{"compound": "3R-silver aluminum oxide", "system": "+1.6% biaxial strain parallel to (0001)", "method": "r²SCAN", "out-of-plane strain ε_⊥ for the (0001) orientation [%]": -0.429}
{"compound": "SnPtS2Te2", "space_group": "P3m1, #156", "system": "+1% biaxial strain parallel to (0001)", "method": "r²SCAN+D3(BJ)", "out-of-plane strain ε_⊥ for the (0001) orientation [%]": -1.730}
{"compound": "Hg2Cd3S4Se", "space_group": "R3m, #160", "system": "+2% biaxial strain parallel to (0001)", "method": "r²SCAN", "out-of-plane strain ε_⊥ for the (0001) orientation [%]": -1.899}
{"compound": "NaHf2N3", "space_group": "P-3m1", "system": "-0.5% biaxial strain in the (0001) plane", "method": "HSE", "out-of-plane strain ε_⊥ for the (0001) orientation [%]": 0.169}